monoclinic Ba<sub>3</sub>Hf<sub>2</sub>VO<sub>9</sub> (C2/m); r2SCAN+U shifted to the HSE06 gap; onset of direct absorption at 1 per μm 4.06 eV; computed onset above band gap 1.36 eV; onset of direct absorption at 10 per μm 4.41 eV; direct absorption at 589 nm 0.00 per μm; efficiency of an ideal solar cell 0.5 μm thick by direct absorption 0.4 %
monoclinic strontium tungstate (P2<sub>1</sub>/c); r2SCAN shifted to the HSE06 gap; onset of direct absorption at 1 per μm 6.46 eV; computed onset above band gap 0.14 eV; onset of direct absorption at 10 per μm 6.61 eV; direct absorption at 589 nm 0.00 per μm; efficiency of an ideal solar cell 0.5 μm thick by direct absorption 0.0 %
rhombohedral Li<sub>4</sub>Y<sub>3</sub>BiS<sub>8</sub> (R-3m); r2SCAN shifted to the HSE06 gap + SOC; onset of direct absorption at 1 per μm 3.10 eV; computed onset above band gap 0.51 eV; onset of direct absorption at 10 per μm 3.25 eV; direct absorption at 589 nm 0.00 per μm; efficiency of an ideal solar cell 0.5 μm thick by direct absorption 2.9 %
CdI2-type vanadium diiodide; r2SCAN+U+rVV10 shifted to the HSE06 gap; onset of direct absorption at 1 per μm 3.80 eV; computed onset above band gap 0.08 eV; onset of direct absorption at 10 per μm 3.98 eV; direct absorption at 589 nm 0.00 per μm; efficiency of an ideal solar cell 0.5 μm thick by direct absorption 0.2 %
C10H8Br2Fe (P21); r2SCAN+rVV10 shifted to the HSE06 gap; onset of direct absorption at 1 per μm 4.88 eV; computed onset above band gap 0.07 eV; onset of direct absorption at 10 per μm 6.21 eV; direct absorption at 589 nm 0.00 per μm; efficiency of an ideal solar cell 0.5 μm thick by direct absorption 0.0 %
orthorhombic K<sub>2</sub>Hf<sub>2</sub>O<sub>5</sub> (Pnna); r2SCAN shifted to the HSE06 gap; onset of direct absorption at 1 per μm 6.31 eV; computed onset above band gap 0.17 eV; onset of direct absorption at 10 per μm 6.64 eV; direct absorption at 589 nm 0.00 per μm; efficiency of an ideal solar cell 0.5 μm thick by direct absorption 0.0 %
(NH4)2VOF4·H2O (P21/c); r2SCAN+U+rVV10 shifted to the HSE06 gap; onset of direct absorption at 1 per μm 7.03 eV; computed onset above band gap 2.57 eV; onset of direct absorption at 10 per μm 7.10 eV; direct absorption at 589 nm 0.00 per μm; efficiency of an ideal solar cell 0.5 μm thick by direct absorption 0.0 %
monoclinic C<sub>12</sub>H<sub>8</sub>CuN<sub>2</sub>O<sub>4</sub> (C2/c); r2SCAN+rVV10 shifted to the HSE06 gap; onset of direct absorption at 1 per μm 4.03 eV; computed onset above band gap 0.00 eV; onset of direct absorption at 10 per μm 4.96 eV; direct absorption at 589 nm 0.00 per μm; efficiency of an ideal solar cell 0.5 μm thick by direct absorption 0.0 %
tetragonal Sr<sub>6</sub>Al<sub>7</sub>O<sub>16</sub>F (I-42d); r2SCAN shifted to the HSE06 gap; onset of direct absorption at 1 per μm 5.61 eV; computed onset above band gap 0.35 eV; onset of direct absorption at 10 per μm 6.47 eV; direct absorption at 589 nm 0.00 per μm; efficiency of an ideal solar cell 0.5 μm thick by direct absorption 0.0 %
PrTl2KI6 (R3, rhombohedral); r2SCAN+rVV10 shifted to the HSE06 gap (remark: 4f levels left out); onset of direct absorption at 1 per μm 3.75 eV; computed onset above band gap 0.08 eV; onset of direct absorption at 10 per μm 3.91 eV; direct absorption at 589 nm 0.00 per μm; efficiency of an ideal solar cell 0.5 μm thick by direct absorption 0.4 %
orthorhombic TlZnInF<sub>6</sub> (Imma); r2SCAN shifted to the HSE06 gap; onset of direct absorption at 1 per μm 6.37 eV; computed onset above band gap 0.48 eV; onset of direct absorption at 10 per μm 6.74 eV; direct absorption at 589 nm 0.00 per μm; efficiency of an ideal solar cell 0.5 μm thick by direct absorption 0.0 %
trigonal Ca<sub>2</sub>MnO<sub>3</sub> (P-3m1); r2SCAN+U shifted to the HSE06 gap; onset of direct absorption at 1 per μm 4.67 eV; computed onset above band gap 0.37 eV; onset of direct absorption at 10 per μm 5.90 eV; direct absorption at 589 nm 0.00 per μm; efficiency of an ideal solar cell 0.5 μm thick by direct absorption 0.0 %
hexagonal terbium(III) bromide (P6<sub>3</sub>/mmc); r2SCAN+rVV10 shifted to the HSE06 gap (remark: 4f levels left out); onset of direct absorption at 1 per μm 4.08 eV; computed onset above band gap 0.45 eV; onset of direct absorption at 10 per μm 4.72 eV; direct absorption at 589 nm 0.00 per μm; efficiency of an ideal solar cell 0.5 μm thick by direct absorption 0.0 %
tetragonal rubidium strontium fluoride (P4/mbm); r2SCAN shifted to the HSE06 gap; onset of direct absorption at 1 per μm 8.17 eV; computed onset above band gap 0.05 eV; onset of direct absorption at 10 per μm 9.11 eV; direct absorption at 589 nm 0.00 per μm; efficiency of an ideal solar cell 0.5 μm thick by direct absorption 0.0 %
triclinic C<sub>5</sub>H<sub>9</sub>NO<sub>6</sub>S (P-1); r2SCAN+rVV10 shifted to the HSE06 gap; onset of direct absorption at 1 per μm 4.59 eV; computed onset above band gap 0.14 eV; onset of direct absorption at 10 per μm 4.61 eV; direct absorption at 589 nm 0.00 per μm; efficiency of an ideal solar cell 0.5 μm thick by direct absorption 0.0 %
Cs2AlBS4 (Fddd); r2SCAN+rVV10 shifted to the HSE06 gap; onset of direct absorption at 1 per μm 4.89 eV; computed onset above band gap 0.66 eV; onset of direct absorption at 10 per μm 5.67 eV; direct absorption at 589 nm 0.00 per μm; efficiency of an ideal solar cell 0.5 μm thick by direct absorption 0.0 %
CaV2(P2O7)2 (P-1); r2SCAN+U shifted to the HSE06 gap; onset of direct absorption at 1 per μm 3.19 eV; computed onset above band gap 0.05 eV; onset of direct absorption at 10 per μm 5.30 eV; direct absorption at 589 nm 0.00 per μm; efficiency of an ideal solar cell 0.5 μm thick by direct absorption 2.0 %
orthorhombic Cs<sub>2</sub>CuAuF<sub>8</sub> (Immm); r2SCAN shifted to the HSE06 gap; onset of direct absorption at 1 per μm 3.51 eV; computed onset above band gap 0.02 eV; onset of direct absorption at 10 per μm 3.57 eV; direct absorption at 589 nm 0.00 per μm; efficiency of an ideal solar cell 0.5 μm thick by direct absorption 0.6 %
monoclinic Sr<sub>3</sub>Ag<sub>2</sub>Br<sub>8</sub> (C2/m); r2SCAN+rVV10 shifted to the HSE06 gap; onset of direct absorption at 1 per μm 4.38 eV; computed onset above band gap 0.30 eV; onset of direct absorption at 10 per μm 4.79 eV; direct absorption at 589 nm 0.00 per μm; efficiency of an ideal solar cell 0.5 μm thick by direct absorption 0.0 %
trigonal Rb<sub>3</sub>Bi(PO<sub>4</sub>)<sub>2</sub> (P-3m1); r2SCAN shifted to the HSE06 gap + SOC; onset of direct absorption at 1 per μm 4.61 eV; computed onset above band gap 0.33 eV; onset of direct absorption at 10 per μm 4.94 eV; direct absorption at 589 nm 0.00 per μm; efficiency of an ideal solar cell 0.5 μm thick by direct absorption 0.0 %
rhombohedral HgMn<sub>4</sub>Br<sub>8</sub> (R-3m); r2SCAN+U+rVV10 shifted to the HSE06 gap; onset of direct absorption at 1 per μm 3.93 eV; computed onset above band gap 0.77 eV; onset of direct absorption at 10 per μm 4.56 eV; direct absorption at 589 nm 0.00 per μm; efficiency of an ideal solar cell 0.5 μm thick by direct absorption 0.5 %
monoclinic Li<sub>3</sub>Y<sub>2</sub>AcS<sub>6</sub> (C2/m); r2SCAN shifted to the HSE06 gap; onset of direct absorption at 1 per μm 3.78 eV; computed onset above band gap 0.73 eV; onset of direct absorption at 10 per μm 3.98 eV; direct absorption at 589 nm 0.00 per μm; efficiency of an ideal solar cell 0.5 μm thick by direct absorption 0.4 %
C9H9N5O3 (Cc); r2SCAN+rVV10 shifted to the HSE06 gap; onset of direct absorption at 1 per μm 3.62 eV; computed onset above band gap 0.01 eV; onset of direct absorption at 10 per μm 3.76 eV; direct absorption at 589 nm 0.00 per μm; efficiency of an ideal solar cell 0.5 μm thick by direct absorption 0.8 %
K2U(BO3)2 (R-3m); r2SCAN+U shifted to the HSE06 gap; onset of direct absorption at 1 per μm 3.64 eV; computed onset above band gap 0.71 eV; onset of direct absorption at 10 per μm 5.91 eV; direct absorption at 589 nm 0.00 per μm; efficiency of an ideal solar cell 0.5 μm thick by direct absorption 0.8 %